Crystal & Symmetry & Theory & Result \\
\hline
CrFeAl & I4mm & r2SCAN + spin-orbit coupling & mL(Cr) with spins along the c direction -0.006 μB; mL(Fe) with spins along the c direction 0.036 μB; Cr orbital moment for magnetization along [110] -0.004 μB; Fe orbital moment for magnetization along [110] 0.034 μB \\
LaMnNi3Al & P-6m2 & r2SCAN + spin-orbit coupling & aluminum orbital moment m_orb for S ∥ a 0.002 μB \\
ScCo2Al & P4/mmm & r2SCAN + spin-orbit coupling & mL(Co) with spins along the c direction 0.037 μB; cobalt orbital moment m_orb for S ∥ a 0.043 μB \\
MnCuAu & I4mm & r2SCAN + spin-orbit coupling & mL(Mn) with spins along the c direction 0.010 μB; manganese orbital moment m_orb for S ∥ a -0.003 μB \\
MoCrC & P2_1/c & r2SCAN + spin-orbit coupling & Mo orbital moment for magnetization along [2 0 −3] -0.002 μB; Cr orbital moment for magnetization along [2 0 −3] 0.004 μB; Mo orbital moment for magnetization along the b axis 0.002 μB; Cr orbital moment for magnetization along the b axis -0.001 μB \\
Y2CoNi3P4 & P-4m2 & r2SCAN + spin-orbit coupling & mL(Y) with spins along the c direction -0.004 μB; yttrium orbital moment m_orb for S ∥ a -0.003 μB; cobalt orbital moment m_orb for S ∥ a 0.036 μB \\
MgFeGe2 & Cmcm & r2SCAN + spin-orbit coupling & iron orbital moment m_orb for S ∥ a 0.048 μB; Fe orbital moment for magnetization along the b axis 0.040 μB \\
Co2PdPt9 & P4/mmm & r2SCAN + spin-orbit coupling & mL(Co) with spins along the c direction 0.054 μB; mL(Pd) with spins along the c direction -0.008 μB; cobalt orbital moment m_orb for S ∥ a 0.057 μB; palladium orbital moment m_orb for S ∥ a -0.025 μB \\
Hf3Fe2Co & P4/mmm & r2SCAN + spin-orbit coupling & Fe orbital moment for magnetization along the b axis 0.007 μB; mL(Fe) with spins along the c direction 0.006 μB; mL(Co) with spins along the c direction 0.058 μB \\
SrCo4Zn8 & I4/mmm & r2SCAN + spin-orbit coupling & mL(Sr) with spins along the c direction -0.001 μB; strontium orbital moment m_orb for S ∥ a -0.002 μB \\
MnGeSe3 & R-3 & r2SCAN + spin-orbit coupling & mL(Mn) with spins along the c direction 0.012 μB; mL(Se) with spins along the c direction 0.007 μB; manganese orbital moment m_orb for S ∥ a 0.026 μB; selenium orbital moment m_orb for S ∥ a 0.016 μB \\
MnFe2Ge3 & Cmmm & r2SCAN + spin-orbit coupling & mL(Mn) with spins along the c direction 0.021 μB; mL(Fe) with spins along the c direction 0.047 μB; Mn orbital moment for magnetization along the b axis 0.014 μB; Fe orbital moment for magnetization along the b axis 0.053 μB \\
LaCr2P2 & I4/mmm & r2SCAN + spin-orbit coupling & mL(Cr) with spins along the c direction -0.015 μB; chromium orbital moment m_orb for S ∥ a -0.014 μB \\
Co2Ni8Pd & C2/m & r2SCAN + spin-orbit coupling & orbital contribution to the Co magnetic moment with spins oriented along [0.71 0 1] 0.087 μB; orbital contribution to the Pd magnetic moment with spins oriented along [0.71 0 1] 0.023 μB; Co orbital moment for magnetization along the b axis 0.080 μB; Pd orbital moment for magnetization along the b axis 0.023 μB \\
LaMnIrGe2 & I-4m2 & r2SCAN + spin-orbit coupling & Mn orbital moment for magnetization along the b axis 0.045 μB; Ir orbital moment for magnetization along the b axis 0.008 μB; orbital contribution to the Mn magnetic moment with spins oriented along [1 0 −0.01] 0.053 μB; orbital contribution to the Ir magnetic moment with spins oriented along [1 0 −0.01] 0.006 μB \\
Tl3Mn2Cl7 & I4/mmm & r2SCAN + spin-orbit coupling & mL(Mn) with spins along the c direction 0.005 μB; Mn orbital moment for magnetization along [110] 0.005 μB \\